Compound, Space group, Theory, Result
TaPt2Cu, Pmmn, DFT (r2SCAN), colour CIELAB (L*) 78; colour CIELAB (a*) 1; colour CIELAB (b*) -1; colour CIELAB (C*) 1
Ba5Ag2In, I4/mcm, DFT (r2SCAN), plasma frequency 1.53 eV; rms Fermi velocity 2.13 ×10⁵ m/s; resistivity times mean free path 49.6 ×10⁻¹⁶ Ω m²; lowest plasma frequency 1.24 eV; highest plasma frequency 1.65 eV; resistivity times mean free path along best axis 44.2 ×10⁻¹⁶ Ω m²
AmBO3, Pnma, hybrid DFT (HSE06), calculated least direct gap 3.46 eV
SrPd3Au2, P6/mmm, DFT (r2SCAN), elastic constant (C11) 159 GPa; elastic constant (C12) 78.3 GPa; elastic constant (C13) 81.4 GPa; elastic constant (C33) 239 GPa; elastic constant (C44) 43.1 GPa
La8CuGe5, I-4, DFT (r2SCAN), volume 29.2 Å³ per atom
KIn2PaCl8, P2/m, r2SCAN+rVV10, "electrons per atom (filled shells, K 3p) 6.0; band centre from the valence band top (filled shells, K 3p) -12.94 eV; electrons per atom (filled shells, In 5s) 1.9; band centre from the valence band top (filled shells, In 5s) -2.00 eV; electrons per atom (filled shells, In 5p) 0.8; electrons per atom (filled shells, Pa 6d) 2.5"
La2Fe2Si2B, C2/m, DFT (r2SCAN), elastic constant (C11) 179 GPa; elastic constant (C12) 18.8 GPa; elastic constant (C13) 32.3 GPa; elastic constant (C22) 193 GPa; elastic constant (C23) 53.4 GPa; elastic constant (C33) 125 GPa
KHg(BC3N3)(CN), P2_1/c, DFT (r2SCAN), formation energy 0.04 eV per atom
NiNb2O6, Pbcn, r2SCAN+U, shear modulus 76.3 GPa; Young's modulus 199 GPa; Poisson ratio 0.30; density 5.61 g/cm³; hydrostatic bulk modulus 166 GPa; universal anisotropy index 0.18
Y2Pt4InAl3, P-4m2, DFT (r2SCAN), absorption of a small sphere in water (400 to 700 nm) 25 μm²/μm³; absorption of a small sphere in water (700 to 1350 nm) 5.1 μm²/μm³
Ti2RhIrSb2, Pm, DFT (r2SCAN), mean electron effective mass 0.72 electron masses
Y2MnFeO6, P2_1/c, r2SCAN+U shifted to the HSE06 gap, refractive index at 589 nm (at 62° from c) 2.25; refractive index at 589 nm (along b) 2.33; refractive index at 589 nm (at 27° from a) 2.36
La2MgPd3Sb4, P-4m2, DFT (r2SCAN), unscreened plasma energy of free electrons 3.12 eV; least unscreened plasma energy over polarisations 1.03 eV; lowest plasmon 13.61 eV; sunlight absorbed by an opaque piece 50 %; daylight through a 10 nm film 26 %; width of hyperbolic range 0.12 eV
CeAuSn, P6_3mc, DFT (r2SCAN), mean Bader charge (Ce) 1.51 e; mean Bader charge (Au) -1.22 e; mean Bader charge (Sn) -0.29 e
PdTi4S8, R-3m, DFT (r2SCAN), wavelength (dip in reflectance) 630 nm; reflectance (dip in reflectance) 34 %
RbAg2CrCl8, P-1, r2SCAN+U+rVV10, volume 25.8 Å³ per atom
YFeSi2, P2_1/m, DFT (r2SCAN), formation energy -0.63 eV per atom
YPtSn3, I4mm, DFT (r2SCAN), mean Bader charge (Y) 1.68 e; mean Bader charge (Pt) -1.43 e; mean Bader charge (Sn) -0.08 e
Rb3SmCl6, P2_1/c, r2SCAN+rVV10, mean electron effective mass 10.00 electron masses
CrPd2Pt5, I4/mmm, DFT (r2SCAN), net magnetic moment 0.00 μB per atom
LaCuOTe, P4/nmm, DFT (r2SCAN), mean Bader basin volume (La) 20.0 Å³; mean Bader basin volume (Cu) 14.8 Å³; mean Bader basin volume (O) 13.6 Å³; mean Bader basin volume (Te) 33.4 Å³
BaGa2Te4, Cccm, r2SCAN + SOC, valence spin splitting 0.00 meV; valence spin splitting coefficient α 0.00 eV Å; conduction spin splitting 0.00 meV; conduction spin splitting coefficient α 0.00 eV Å
C12H24Cl2CuN4O18Sr2, P-1, r2SCAN+rVV10, site moments (Cu) 0.68 μB
Ba6SrCa8, R-3, DFT (r2SCAN), elastic constant (C15) -0.8 GPa